| formula | symmetry | case | method | remark | result |
|---|---|---|---|---|---|
| thermal ALD of W on W(110) from WH2Cp2, then NH3, then H2 | - | doses: 10 Pa for 2 s then 100 Pa for 10 s then 100 Pa for 10 s, with 5 s purges | a mean-field microkinetic model on rev-vdW-DF2 (worse than guessing on published processes) | this model missed its lab check; the precursor already loosens a ligand as it lands; the model has no sink for the precursor's carbon, so any that stays limits growth; saturation is unsure, as dense layers rebuild the surface; no growth of W, with solid WC favoured; that may be false, as this functional puts deposition too far uphill | net per-cycle W growth at 300 °C 0.00 atoms/nm²; net per-cycle W growth at 400 °C 0.00 atoms/nm² |
| bare Pt(111) | - | ordered monolayer of the alcohol C18H38O (R-OH → RO* + ½ H2, R = octadecyl), 3.75 molecules per nm², 1 per cell | BEEF-vdW on rev-vdW-DF2 geometries | not checked against measurements | energy of reaction per attached molecule starting from the unfunctionalised substrate and the gas (negative if downhill) -0.62 eV; work function of the surface without the monolayer 5.92 eV |
| molybdenum | #229 | Mn_Mo-O_i pair, pair at 1.88 Å in a cell of 108 lattice sites, no bridging host atoms, 5 Mo in the first shell of O | DFT-r2SCAN | the functionals find different magnetic states; this functional magnetizes the host in some of these cells, perhaps spuriously | μ(Mn) 3.27 μB; μ(O) 0.02 μB |
| 4H-SiC | P63mc | Mg on Si's site next to Sc on Si's site, 4H polytype, charge -1, Cs symmetry, local vibrational mode: the 3rd highest of 3, mostly of atoms other than the defect's Mg, in a phonon gap | PBEsol at r²SCAN's lattice | its lab check passed, but had no case like this; the ground state's spin is unsure | ω_harm 658 cm⁻¹ |
| the aqueous cleavage of the Si-N bond of Si(NHSiH3)(NH2)2-NH2 (a cluster model of silicon nitride) by water (helped by NH3) | - | 3 further explicit waters, etchant at 1 mol/L, associative path | ωB97M-V/SMD//B3LYP-D4 | this method missed its lab check | E_elec(TS3, Si–N cleavage) − ΣE_elec(isolated reactants) -66.5 kJ/mol; electronic energy of the exit-channel complex relative to the separated-reactant asymptote -105.5 kJ/mol |
| the third intermediate in the aqueous cleavage of the Si-Si bond of SiF3-SiF3 (a cluster model of silicon) by OH⁻ | - | 3 further explicit waters, etchant at 1 mol/L, associative path; at this point: with the bond broken and a new group on the center | B3LYP-D4/C-PCM | - | Si–Si_LG distance (LG: leaving group) 5.453 Å |
| clean (110) facet of RuO2 | - | ordered monolayer of the sulfonic acid C4H10O3S (R-SO3H → RSO3* + H*, R = butyl, H* on a surface anion) | rev-vdW-DF2 | not checked against measurements; r2SCAN+rVV10's magnetism here may be an artefact; a small difference, which magnifies errors; at one density or more, without spin, though the layer may be magnetic | ΔE_rxn per additional molecule for a coverage change from 2.55 to 3.40 nm⁻² (exothermic if negative) -1.1 eV |
| C on O's site with added H near the interface of amorphous SiO2 on β-Ga2O3(-201) | - | distance into β-Ga2O3 from interface 1: 3.2 Å | DFT-r2SCAN | one site in one model; one charge is only metastable; the passivant doesn't stay bonded at the defect; includes a wider rearrangement of the stack; an unsure charge correction; its depth differs with its charge; the same calculation in HSE06 missed its lab check | defect transition energy (+5/+4) measured upward from the top of the β-Ga2O3 valence band 3.54 eV |
| the reaction Mo(NH3)I2* → MoI2* + NH3* on Mo/N-terminated β-Mo2N(001) | - | - | optB88-vdW//rev-vdW-DF2 | the same calculation in rev-vdW-DF2 missed its lab check; the barrier may be far too high, as the path may not begin at the reactant's lowest pose | E_a from the adsorbed reactant 0.74 eV |
| vacant O site near the boundary between non-crystalline ZrO2 and non-crystalline Al2O3 | - | 0.6 Å into the amorphous ZrO2 from interface 1, total charge +2, reaction: H in the O vacancy + H on a nearby anion → the vacancy + H2 | DFT-r2SCAN | one path at one site in one model; the products have a lower arrangement; not checked against measurements | reverse barrier 1.19 eV |
| magnesium oxide | - | substitutional Rh on the Mg site (RhMg), charge 0, spin 1/2, about D4h symmetry, nucleus: Mg with 6 O at 1.98 to 2.12 Å, 4.26 Å from the atom with the most spin, mean of 2 alike | DFT-HSE06 | the isotropic part lacks core polarization | principal value of A(²⁵Mg) with the lowest magnitude -4.36 MHz; intermediate-magnitude principal value of the ²⁵Mg hyperfine tensor -4.36 MHz; largest-magnitude principal value of the ²⁵Mg hyperfine tensor -5.66 MHz |
| an extra V atom in amorphous W50Si20N30 | - | relaxed from the largest voids, mean over sites | PBEsol on r²SCAN geometries | the same calculation in r2SCAN missed its lab check; a learned potential made the glass; the glass settled further at some sites; single hops understate the barrier to diffusion | energy barrier of the most facile single hop 1.65 eV; solution energy at the saddle point of the lowest-barrier hop, relative to bulk V 0.60 eV |
| hexagonal lanthanum oxide | - | Zr–O defect pair (Zr(La)–O(i)), charge -1, atom: O with 1 Zr at 2.05 Å and 3 La at 2.49 to 2.57 Å, 2.0 Å from the defect | PBEsol ΔSCF on r²SCAN geometries | such values missed their lab check | O 1s XPS chemical shift vs. the equivalent site in the defect-free crystal 0.30 eV; ΔE_B(O 1s) relative to the perfect-crystal O site average 0.43 eV |
| Ga-Zn-O in the amorphous phase (Ga:Zn at. ratio 1:2) | - | Zn atom (neighbours O at 1.93, 2.18 and 2.36 Å; H at 1.53 Å; nearest metal Zn at 2.83 Å; 1.53 Å from the defect) at an O vacancy holding two H (charge 0; as two H on metals; the missing O was bonded to 1 Ga and 3 Zn; nearest metals Ga at 1.8 Å, Zn at 2.1 Å, Zn at 2.2 Å, Zn at 3.1 Å and Zn at 3.2 Å) | HSE06 on r²SCAN geometries | such values missed their lab check; a learned potential made the glass; includes a lasting rearrangement of the glass | ⁶⁷Zn quadrupole coupling constant (C_Q) -54.7 MHz; electric-field-gradient (EFG) asymmetry η 0.75 |
| bare Ru(0001) | - | C atom (bonded to N and 3 C) of intact adsorbed Ta(NtBu)(NEt2)3, coverage 0.63 per nm² | r²SCAN+rVV10 | - | d_C-N 1.48 Å; d_min(C–C) 1.53 Å; longest C-C bond distance 1.55 Å; Δz above the uppermost heavy atom of the adsorbate-free surface 3.1 Å |
| isolated Ni adatom on Au(100) | - | - | transition-state theory on RPBE with r²SCAN+rVV10's prefactor | the same calculation in r2SCAN+rVV10 missed its lab check on barriers | single-path hopping rate in the most favourable direction at 25 °C 0.00060 s⁻¹; single-path hopping rate in the most favourable direction at 100 °C 0.94 s⁻¹; single-path hopping rate in the most favourable direction at 250 °C 4100 s⁻¹; single-path hopping rate in the most favourable direction at 400 °C 420000 s⁻¹ |
| amorphous In-Ga oxide (In:Ga = 1:2) | - | O atom (bonded to 1 In and 3 Ga at 1.88 to 2.53 Å), defect-free, quenched sample 8 | DFT-r2SCAN | such values missed their lab check; a learned potential made the glass | ¹⁷O quadrupole coupling C_Q (eQV_zz/h) 3.48 MHz; electric-field-gradient (EFG) asymmetry η 0.47 |
| free-standing (001) slab of polar orthorhombic (Pca21) Hf0.5Zr0.5O2 with 6 cation layers | - | polar axis c, Hf and Zr in alternate planes, 1×2 cell, with 2 × (OH⁻ added on the positive face and H⁺ added on the negative face), doped with 1 Y for Hf and 1 interstitial H per 53 Å² cell, dopants in the outermost cation layer at the polarization's positive face | LDA on r²SCAN+rVV10 geometries | the same calculation in r2SCAN+rVV10 missed its lab check; includes a lasting rearrangement of the host | ΔE_seg of Y from the middle of the slab (favorable if < 0) -0.975 eV per Y |
| SnF4(001) | - | reaction Sn* + F* + Htfac(g) → Sn(tfac)* + HF(g) (tfac = trifluoroacetylacetonate) at a top Sn atom (originally bonded to 6 F), 1.65 nm² cell | RPBE//r²SCAN+rVV10 | not checked against measurements | reaction energy of the ligand's uptake 0.57 eV |
| Ga-Zn-O in the amorphous phase (Ga:Zn at. ratio 1:5) | - | H atom (of a hydroxyl; nearest O at 1.012 and 1.61 Å; its O has Ga at 1.90 Å (which has 4 O), Zn at 2.08 Å (4 O), Zn at 2.26 Å (5 O)) at interstitial H (charge +1; as a hydroxyl; nearest metals Ga at 2.4 Å, Zn at 2.4 Å, Zn at 2.5 Å, Ga at 2.6 Å and Zn at 2.7 Å) | LAK on r²SCAN geometries | such values missed their lab check, which had only other elements; a learned potential made the glass | C_Q (e²qQ/h) of ²H 0.162 MHz; electric-field-gradient (EFG) asymmetry η 0.07 |
| α-quartz SiO2(0001) with 9.7 geminal silanols per nm², after replacing 9.7 OH per nm² by Cl | - | cell area 1.44 nm² | r²SCAN+rVV10 | a rebuilt layer, which a real surface needn't reach | mean net atomic charge (Bader) before modification, surface Si that gains 1 added Cl neighbours 3.35 e; mean net atomic charge (Bader) after modification, surface Si with 1 added Cl neighbours 3.30 e; mean Si–O back-bond length before modification, for back bonds that stay intact, surface Si bonded to 1 of the added Cl 1.618 Å; avg. Si-O back bond length, modified surface, intact bonds, surface Si with 1 added Cl 1.613 Å |
| zinc blende SiGe | #216 | substitutional Cr on the Si site (CrSi), an ordered alloy, charge 0, spin 1, about Td symmetry, nucleus: Ge with 4 Si at 2.40 Å, 6.05 Å from the atom with the most spin, mean of 12 alike | DD-PBE0 on HSE06 geometries | may be spin-contaminated | site spin magnetisation (Voronoi-cell integration) -0.014 electrons |
| AlN(10-10), with one NH2 on each top Al and one H on each top N | - | recoil ejection of NH2 from the surface, kick along the outward normal to the group NH2 as a whole, which has 1 N-Al bond to the surface and whose N lies 0.77 Å below the highest atom, 0.93 nm² cell at 0 K | DFT-r2SCAN | - | N–Al bond length to the surface before the recoil 1.83 Å; average intra-group N-H bond length before the kick 1.02 Å; sum of Bader charges over the group's atoms prior to recoil -0.79 e; net Bader charge of the kicked nitrogen atom prior to recoil -1.62 e; average net atomic charge (Bader) per Al atom bonded to it before the recoil is applied 2.40 e |
| adlayer of EtCp on Al-terminated NiAl(100) | - | A = 1.0 nm² | RPBE//rev-vdW-DF2 | not checked against measurements; at best metastable in rev-vdW-DF2; a forced packing, past saturation | adlayer formation energy per adsorbate at 5.0/nm², with gaseous CH4 and H2 as reference states 8.89 eV |